First-principles data

formula  symmetry  system  theory  result
Mn2GeO4  Pbam  at 600 K  r²SCAN+U  100 × F_cubic/F_harmonic at classical thermal displacements 20; four-phonon percentage of the total scattering rate of heat-carrying phonons 10; wave-like tunneling share of κL in percent 18
Mg2Te3  C2/c  -  r²SCAN+rVV10  √⟨u_a²⟩ of Mg at 298 K 0.171 angstrom; r.m.s. amplitude of vibration of magnesium parallel to the b axis at 298 K 0.143 angstrom; u_rms of Mg along c at 298 K 0.124 angstrom; √⟨u_a²⟩ of Te at 298 K 0.150 angstrom; r.m.s. amplitude of vibration of tellurium parallel to the b axis at 298 K 0.115 angstrom; u_rms of Te along c at 298 K 0.109 angstrom